Simulation summary

r2SCAN run on amorphous multicomponent oxide with In, Ga and Zn cations in a mole ratio of 2:1:3, O atom (neighbours Zn at 1.99 Å (which has 4 O), Zn at 2.04 Å (4 O), Zn at 2.06 Å (4 O), In at 2.21 Å (5 O); 3.72 Å from the defect) at interstitial H (charge -1; as H on metal; nearest metals Zn at 1.7 Å, Zn at 1.7 Å, Zn at 2.5 Å, Zn at 2.7 Å and In at 3.0 Å) (remark: not checked against measurements; a learned potential made the glass; usually not the lowest form at this charge; includes a lasting rearrangement of the glass; without the cell's charged background, about 0.2 eV higher per unit of positive charge; with the core hole its sign may differ) finished: initial-state O 1s binding-energy shift (relative to its element's mean in the defect-free film) = 0.66 eV, initial-state O 1s binding-energy shift (relative to the same atom without the defect) = 0.51 eV
DD-r2SCAN run on gallium phosphide, Ag atom occupying a Ga lattice site (AgGa), μ_tot(q = -1) = 1 μB, μ_tot(q = -2) = 0 μB (remark: such values missed their lab check) finished: relaxation energy (charge -1, from the geometry of charge -2) = 0.13 eV, Huang Rhys factor (charge -1, from the geometry of charge -2) = 6.4, effective phonon energy (charge -1, along the -1/-2 configuration coordinate) = 17 meV, relaxation energy (charge -2, from the geometry of charge -1) = 0.13 eV, Huang Rhys factor (charge -2, from the geometry of charge -1) = 6.6, effective phonon energy (charge -2, along the -1/-2 configuration coordinate) = 18 meV
HSE06 + one-dimensional multiphonon theory run on antiferrodistortive strontium titanate, Ag atom occupying a Ti lattice site (AgTi), μ_tot(q = 0) = 1 μB, μ_tot(q = -1) = 2 μB (remark: one charge is never the lowest (negative U); the carrier changes its orbital on the way; depends on the cell's size; may include a distortion of the host itself; from an extrapolated curve; other routes probably dominate; such values missed their lab check badly, and real capture can be far faster) finished: direct multiphonon capture cross-section at 300 K (hole capture at charge -1) = 1.5e-15 cm², direct multiphonon capture cross-section at 150 K (hole capture at charge -1) = 2.6e-15 cm², direct multiphonon capture cross-section at 450 K (hole capture at charge -1) = 1e-15 cm², direct multiphonon capture coefficient at 300 K (hole capture at charge -1) = 9.8e-09 cm³/s, activation energy of the capture cross-section near 300 K (hole capture at charge -1) = -0.02 eV
HISS + one-dimensional multiphonon theory with HSE06 coupling run on monoclinic HfO2 [P21/c], Ti on Hf's site next to interstitial N, net spin 0 μB at charge -1 and 1 μB at charge -2, in a metastable form at charge -1 (remark: one charge is never the lowest (negative U); depends on where the coupling is taken; such values missed their lab check badly, and real capture can be far faster) finished: direct multiphonon capture cross-section at 300 K (electron capture at charge -1) = 1.3e-19 cm²
optB86b-vdW on r2SCAN geometries run on hafnium carbide [#225], Sb diffusing by the vacancy mechanism, occupying the Hf lattice site, associated with a missing Hf atom (remark: not checked against measurements) finished: solute-vacancy binding energy (positive if they attract) = 2.27 eV
HSE06 run on V_Si near the interface of SiO2 on strain-relaxed Si0.5Ge0.5(001), 1.8 Å into the Si0.5Ge0.5 from interface 2, at a site bonded to 1 Ge + 1 O + 2 Si, Fermi level at the VBM of Si0.5Ge0.5, against Si (remark: one site in one model; not checked against measurements) finished: formation energy (charge -2) = 3.70 eV
r2SCAN run on monoclinic ZrO2 [P21/c], Mg on Zr's site next to Si on Zr's site, charge -2 (remark: such values missed their lab check) finished: initial-state O 1s binding-energy shift from the perfect crystal (one atom 1.1 Å from the defect's centre) = -0.34 eV, initial-state O 1s binding-energy shift from the perfect crystal (one atom 1.5 Å from the defect's centre) = -0.33 eV, initial-state O 1s binding-energy shift from the perfect crystal (one atom 2.5 Å from the defect's centre, the lower in value of 2 sorts there) = -0.86 eV, initial-state O 1s binding-energy shift from the perfect crystal (one atom 2.5 Å from the defect's centre, the higher in value of 2 sorts there) = -0.57 eV, initial-state O 1s binding-energy shift from the perfect crystal (one atom 2.6 Å from the defect's centre) = 0.13 eV, initial-state O 1s binding-energy shift from the perfect crystal (one atom 2.8 Å from the defect's centre, the lower in value of 2 sorts there) = -0.62 eV
r2SCAN with semicore states run on amorphous Ga2O3, O atom (bonded to 4 Ga at 1.93 to 2.20 Å), defect-free, quenched sample 8 (remark: such values missed their lab check; a learned potential made the glass) finished: quadrupole coupling C_Q of ¹⁷O = -2.23 MHz